Calculations on CClN (R3m, rhombohedral) with r2SCAN+D3(BJ)+SOC yield a hole mass (harmonic mean over directions) of 1.814 m_e.
With TASK, we obtain for N (Immm) (remark: doubtful) a hole mass (harmonic mean over directions) of 6.239 m_e.
Calculations on Cs<sub>3</sub>SO<sub>4</sub>H (P-43m, cubic) (uniaxial strain ε = +2% along [111]) with TASK yield a hole mass (harmonic mean over directions) of 0.715 m_e.
Calculations on CI3F3Si (C2/m) with HSE06+D3 (remark: doubtful) yield a hole mass (harmonic mean over directions) of 1.689 m_e.
With LDA, we obtain for Rb2NaNF6 (Fm-3m) (on the lattice of Cs2NaNF6) (remark: doubtful) a hole mass (harmonic mean over directions) of 6.438 m_e.
Calculations on Li<sub>2</sub>FeBr<sub>5</sub> (Cm, monoclinic) with PBEsol (remark: doubtful: the gap is so narrow that the bands may be inverted) yield a hole mass (harmonic mean over directions) of 1.851 m_e.
Calculations on C<sub>12</sub>H<sub>18</sub>P<sub>2</sub>O<sub>5</sub> (P1, triclinic) (under 1.5 GPa) with r2SCAN+D3(BJ) yield a hole mass (harmonic mean over directions) of 0.986 m_e.
With mBEEF, we obtain for CAl<sub>4</sub>I<sub>6</sub>O (R3m, rhombohedral) a hole mass (harmonic mean over directions) of 0.928 m_e.
Calculations on Sr2AlNbO6 (Fm-3m) (+2.25% biaxial strain in the (111) plane, other dimensions held) with HISS (remark: doubtful: the result may have an error that comes from the set-up or the analysis) yield a hole mass (harmonic mean over directions) of 1.196 m_e.
Calculations on C<sub>2</sub>H<sub>7</sub>N<sub>3</sub>S<sub>2</sub> (P-1, triclinic) (under 1 GPa) with r2SCAN+D3(BJ) (remark: doubtful) yield a hole mass (harmonic mean over directions) of 4.139 m_e.
Calculations on beta-acetonitrile (ethanenitrile) (Cmc2<sub>1</sub>, orthorhombic) with PBEsol+D3(BJ) yield a hole mass (harmonic mean over directions) of 1.587 m_e.
Calculations on dibarium silicate (P2<sub>1</sub>/m, monoclinic) with HSE06 (remark: doubtful) yield a hole mass (harmonic mean over directions) of 4.266 m_e.
With MS2, we obtain for ScInSe<sub>2</sub>O<sub>8</sub> (P-3m1, trigonal) (remark: doubtful) a hole mass (harmonic mean over directions) of 3.793 m_e.
With r2SCAN, we obtain for yttrium tribromide (P6<sub>3</sub>/m, hexagonal) (remark: doubtful: it relaxed to a cell whose proportions differ from the given one's by over 8%) a hole mass (harmonic mean over directions) of 2.054 m_e, an elastic constant C11 of 3.98 GPa, an elastic constant C12 of 6.71 GPa, an elastic constant C13 of 11.50 GPa and an elastic constant C33 of 82.56 GPa.
With r2SCAN, we obtain for AgAsF<sub>4</sub> (Pmn2<sub>1</sub>, orthorhombic) (remark: doubtful) a hole mass (harmonic mean over directions) of 4.572 m_e.
Calculations on C<sub>12</sub>H<sub>18</sub>Cd<sub>2</sub>Cl<sub>4</sub>N<sub>6</sub>Te<sub>2</sub> (P-1, triclinic) with HSE06+D3 (remark: doubtful) yield a hole mass (harmonic mean over directions) of 1.492 m_e.
Calculations on In<sub>2</sub>PbCl<sub>2</sub>Br<sub>2</sub> (C2/m, monoclinic) ((001) in-plane biaxial strain of +2.4%, no out-of-plane cell relaxation) with rVV10 yield a hole mass (harmonic mean over directions) of 0.860 m_e, an energy relative to the unstrained cell of 5.756 meV/atom and a mean in-plane stress, positive in tension of 1.087 GPa.
Calculations on CaTe<sub>2</sub>O<sub>5</sub> (C2/c, monoclinic) with PBEsol yield a hole mass (harmonic mean over directions) of 2.182 m_e.
Calculations on Sr<sub>3</sub>Ga<sub>3</sub>Ge<sub>2</sub>TaO<sub>14</sub> (P321, trigonal) ((0001) plane strained biaxially by +2%) with r2SCAN+D3(BJ) (remark: doubtful) yield a hole mass (harmonic mean over directions) of 3.084 m_e.
With LDA, we obtain for CdMnS<sub>2</sub> (Cm, monoclinic) (remark: doubtful) a hole mass (harmonic mean over directions) of 0.881 m_e.
Calculations on zinc telluride (P6<sub>4</sub>22, hexagonal) ((11-20) plane strained biaxially by -1.2%) with WC yield a hole mass (harmonic mean over directions) of 0.124 m_e, an energy relative to the unstrained cell of 2.332 meV/atom and a mean in-plane stress, positive in tension of -1.207 GPa. Experiment gives unstrained ZnTe (zincblende, F-43m) a hole mass of 0.6 m_e.
Calculations on MgZnO<sub>2</sub> (Cm, monoclinic) ((001) in-plane biaxial strain of +1.6%, no out-of-plane cell relaxation) with PBEsol+D3 yield a hole mass (harmonic mean over directions) of 0.858 m_e.
With rSCAN, we obtain for lithium azide (R-3m, rhombohedral) (remark: doubtful) a hole mass (harmonic mean over directions) of 1.956 m_e.
With PBEsol, we obtain for MgSnP<sub>2</sub>O<sub>8</sub> (C2/m, monoclinic) ((010) plane strained biaxially by +0.5%) (remark: doubtful) a hole mass (harmonic mean over directions) of 1.983 m_e.
With SOGGA, we obtain for SrHgF4 (Cmcm) (remark: doubtful) a hole mass (harmonic mean over directions) of 2.079 m_e.
Calculations on LiLuNiPb (F-43m) (+1% biaxial strain in the (001) plane) with PBEsol yield a hole mass (harmonic mean over directions) of 0.235 m_e, an energy relative to the unstrained cell of 1.610 meV/atom and a mean in-plane stress, positive in tension of 1.504 GPa.
With r2SCAN+rVV10+SOC, we obtain for Sc2BiSbSe6 (Cm) a hole mass (harmonic mean over directions) of 0.413 m_e.
Calculations on ThRhAs (F-43m, cubic) with r2SCAN yield a hole mass (harmonic mean over directions) of 0.220 m_e, a shear modulus (Hill average) of 33.32 GPa, a Young's modulus (Hill average) of 92.04 GPa, an elastic constant C11 of 194.2 GPa and an elastic constant C12 of 96.46 GPa.
Calculations on tetragonal rutile tin(IV) oxide ((100) plane strained biaxially by -3%) with PBEsol yield a hole mass (harmonic mean over directions) of 2.521 m_e, an energy relative to the unstrained cell of 17.66 meV/atom and a mean in-plane stress, positive in tension of -7.728 GPa.
With r2SCAN, we obtain for Ag3AsS4 (I-42m) (remark: doubtful) a hole mass (harmonic mean over directions) of 0.915 m_e.
With LAK, we obtain for bismuth orthoniobate (Cmc2<sub>1</sub>, orthorhombic) (+2% strain along the [010] axis, no transverse cell relaxation) a hole mass (harmonic mean over directions) of 1.523 m_e.
Calculations on Nb<sub>2</sub>Co<sub>2</sub>SiGe (P-4m2, tetragonal) (uniaxial strain ε = +1.2% along [001]) with MS-PBEl (remark: doubtful) yield a hole mass (harmonic mean over directions) of 0.585 m_e.